Within DFT-r2SCAN, Ga2SeS2 (Imm2) is found to have a maximum zone-centre vibrational frequency of the computational cell of 347.4 cm⁻¹.
hexagonal Be₅Zr (P6/mmm) was studied in WC, where its density of electronic states g(E) within roughly 0.2 eV on either side of the Fermi level equals 0.284 states/eV per atom.
Within DFT-HSE06, TiTaCN (R-3m) (remark: doubtful: it includes the strain energy of another functional's geometry) is found to have a formation energy from the elements of -1.18 eV/atom.
Within PET-OMat-S (machine-learned potential), half-Heusler ZrCoAs (+2.4% biaxial strain in the (001) plane) is found to have an E_strain of 16.05 meV/atom and a mean in-plane stress σ∥ (positive = tensile) of 6.303 GPa.
SrCaI4 (P2/m) was studied in MACE-MPA-0+D3(BJ) (machine-learned potential), where its V/N equals 42.4 Å³/atom.
Cs4LiI5 (R-3m) was studied in DFT-PBEsol (remark: without LO-TO splitting), where its maximum zone-center phonon frequency (no LO-TO splitting) equals 201 cm⁻¹.
Within DFT-HSE06, orthorhombic InGa₂N₂Sb (Imm2) is found to have a V/N of 19.3 Å³/atom.
Within LDA+SOC, tetragonal TaZnAl₂ (I-4m2) (on the lattice of WZnAl2) is found to have a density of electronic states g(E) within roughly 0.2 eV on either side of the Fermi level of 0.343 states/eV per atom and a Fermi-surface average of vF of 5.258 10⁵ m/s.
Within GW (G0W0@r2SCAN), monoclinic CdGa₂Te₂Se₂ (C2) is found to have a calculated E_gap of 2.19 eV.
Within PET-OMat-S (machine-learned potential), rhombohedral In₆AlAs₇ (R3m) (remark: without LO-TO splitting) is found to have a maximum zone-center phonon frequency (no LO-TO splitting) of 338 cm⁻¹.
In the lab, unstrained SiO2 (quartz, P3121) shows a refractive index of 1.553 (at 589.3 nm, 293 K). In the lab, unstrained SiO2 (α-quartz, P3121) shows an exciton binding energy of 0.6 eV (single crystal, approximate, absorption edge minus first exciton peak). Within HSE06+BSE, SiO2 (Ibam) (-2.4% uniaxial strain along [100]) is found to have a ground-state direct-exciton binding energy of 1.119 eV and a n_BSE(589 nm) of 1.605.
tetragonal K₃InBr₄ (I4/mmm) (+2.4% biaxial strain in the (001) plane) was studied in DFT-PBEsol, where its calculated E_gap equals 2.38 eV.
Within DFT-PBEsol, monoclinic Sn₃Si₂C (Cm) is found to have a V/N of 22.4 Å³/atom.
α-MgH₂ (at 1.5 GPa) was studied in PET-OMAD-S (machine-learned potential), where its min. optical phonon freq. at Γ (imag. as negative) equals 127.6 cm⁻¹.
Ga4P3Sb (R3m) was studied in DFT-PBEsol (remark: without LO-TO splitting), where its maximum zone-center phonon frequency (no LO-TO splitting) equals 365 cm⁻¹.
NbIrSn (F-43m) was studied in r2SCANh, where its calculated direct band gap equals 1.894 eV.
Within MACE-MPA-0 (machine-learned potential), orthorhombic VRuPtAu (Pmmm) is found to have a V/N of 15.0 Å³/atom.
Within PET-OMAD-S (machine-learned potential), orthorhombic Ti₂N₂O (Cmc2₁) is found to have a Hill shear modulus of 27.87 GPa, a Hill-averaged Young's modulus of 76.58 GPa, an isotropic Poisson ratio (VRH) of 0.374, a longitudinal wave velocity of the polycrystalline aggregate of 6.957 km/s, a S-wave velocity of the polycrystalline material of 3.123 km/s and a Debye temperature ΘD from the average sound velocity of 414.1 K.
trigonal SrMg₅Sb₄ (P-3m1) was studied in PET-OMAD-S (machine-learned potential), where its formation energy from the elements equals -0.57 eV/atom.
Within DFT-PBEsol, rhombohedral Zr₂AlN (R3m) is found to have a density of electronic states g(E) within roughly 0.2 eV on either side of the Fermi level of 0.418 states/eV per atom, a Fermi-surface average of vF of 4.238 10⁵ m/s, an intraband plasma frequency ωp (isotropic average) of 3.776 eV, a basal-plane Drude plasma energy ħω_p of 4.080 eV, a c-axis Drude plasma frequency of 3.081 eV and an orientationally averaged ρλ figure of merit of 16.60 10⁻¹⁶ Ω m².
Within MEAM (force field), B2 CoAl (Pm-3m) (+1.2% shear strain between [110] and [001]) is found to have a min. optical phonon freq. at Γ (imag. as negative) of 290.8 cm⁻¹.
SrPtGa (P63/mmc) was studied in DFT-r2SCAN, where its formation energy from the elements equals -0.90 eV/atom.
tetragonal SnGeSi₆ (P-42m) (+1.2% biaxial strain in the (001) plane) was studied in DFT-r2SCAN, where its cell parameter a equals 5.672 Å, its c-axis lattice parameter equals 5.559 Å, its density ρ equals 3.341 g/cc, its average distance from each atom to its closest neighbor equals 2.419 Å, its d_min(Ge–first shell) equals 2.431 Å and its maximum first-shell Ge–neighbour separation r_max equals 2.431 Å.
tetragonal ScZrP₂ (I4₁/amd) was studied in DFT-PBEsol, where its density of electronic states g(E) within roughly 0.2 eV on either side of the Fermi level equals 0.339 states/eV per atom, its Hill shear modulus equals 78.43 GPa, its Hill-averaged Young's modulus equals 195.0 GPa, its C11 equals 314.1 GPa, its C12 equals 34.38 GPa and its C13 equals 35.52 GPa.